Compound	Case	Functional	Remark	Initial-state ΔBE(O 1s) vs. the O mean in the defect-free film [eV]	Initial-state O 1s core-level shift (CLS) from the same atom's binding energy in the pristine structure [eV]
amorphous InGaZnO4	O atom (bonded to 1 In, 1 Ga and 1 Zn; to 1 In, 1 Ga and 2 Zn without the defect; 3.61 Å from the defect) at an O vacancy holding two H (charge 0; as one H on metal and a hydroxyl; the missing O was bonded to 3 In; nearest metals In at 2.0 Å, In at 2.1 Å, In at 2.3 Å, Zn at 3.0 Å and Zn at 3.2 Å)	DFT (r2SCAN)	not checked against measurements; a learned potential made the glass; it may ionize in a larger cell; includes a lasting rearrangement of the glass; with the core hole its sign may differ	0.41	-0.48